* oxygen vacancy near the a-SiO₂/β-Ga₂O₃(010) interface, 1.5 Å into the amorphous SiO2 from interface 1, at a site bonded to 2 Si: HISS (remark: one site in one model; includes a wider rearrangement of the stack; the same calculation in HSE06 missed its lab check) transition level above valence band of β-Ga2O3 (+2/0) 2.67 eV
* oxygen vacancy near the a-Al₂O₃/β-Ga₂O₃(2̄01) interface, 1.1 Å into the β-Ga2O3 from interface 1, at a site bonded to 3 Ga: r2SCAN (remark: one site in one model; not converged with the cell's size; the same calculation in HSE06 missed its lab check) transition level above valence band of β-Ga2O3 (+2/0) 1.44 eV